melt-quenched amorphous ZnSnGaOx (Zn:Sn:Ga = 78:14:8) by r2SCAN+rVV10 (remark: a learned potential made the glass) → dens. 5.898 g/cc, E-modulus 108 GPa, cation coordination number (mean) 4.52, average bond length d_avg 1.997 Å, energy of formation ΔE_f -1.65 eV atom⁻¹
amorphous Si83N17 at 2.321 g/cm³ by r2SCAN meta-GGA (remark: a learned potential made the glass) → static relative permittivity ε_r 13.4
melt-quenched amorphous Ti0.57Zr0.23Pb0.2Ox by r2SCAN meta-GGA (remark: a learned potential made the glass) → static relative permittivity ε_r 25.8
amorphous Al70P30 oxide by r2SCAN with HSE06's shift (remark: a learned potential made the glass) → calculated optical gap E_opt from Tauc extrapolation 6.39 eV, refractive index at 633 nm 1.600
melt-quenched amorphous NbTaOx (Nb:Ta = 61:39) by r2SCAN with HSE06's shift (remark: a learned potential made the glass) → calculated optical gap E_opt from Tauc extrapolation 4.28 eV
melt-quenched amorphous Ge–Si–As–Te–Se (18 at.% Ge, 13 at.% Si, 27 at.% As, 34.4 at.% Te and 7.6 at.% Se) by r2SCAN+D3 (remark: a learned potential made the glass) → per-atom formation energy 0.0325 eV atom⁻¹
melt-quenched amorphous Ge–As–Te–Se (32 at.% Ge, 11 at.% As, 24 at.% Te and 33 at.% Se) by r2SCAN+rVV10 (remark: a learned potential made the glass) → dens. 4.844 g/cc, E-modulus 22.5 GPa, average atomic coordination 2.73, average bond length d_avg 2.505 Å, energy of formation ΔE_f -0.0547 eV atom⁻¹
melt-quenched amorphous Ge–Sb–Se (29 at.% Ge, 11 at.% Sb and 60 at.% Se) by r2SCAN meta-GGA (remark: a learned potential made the glass) → static relative permittivity ε_r 14.6
melt-quenched amorphous Ta0.68La0.32Ox by r2SCAN meta-GGA (remark: a learned potential made the glass) → static relative permittivity ε_r 18.9
melt-quenched amorphous Si0.39Hf0.36Al0.25Ox by r2SCAN meta-GGA (remark: a learned potential made the glass) → static relative permittivity ε_r 8.39
melt-quenched amorphous Hf0.56Si0.37Al0.07Ox by r2SCAN+rVV10 (remark: a learned potential made the glass) → dens. 6.178 g/cc, E-modulus 103 GPa, cation coordination number (mean) 5.24, average bond length d_avg 1.945 Å, energy of formation ΔE_f -3.37 eV atom⁻¹
amorphous Si58Al33Sr9 oxynitride with 27% N by r2SCAN+rVV10 (remark: a learned potential made the glass) → dens. 2.976 g/cc, E-modulus 120 GPa, cation coordination number (mean) 4.35, average bond length d_avg 1.867 Å, energy of formation ΔE_f -2.53 eV atom⁻¹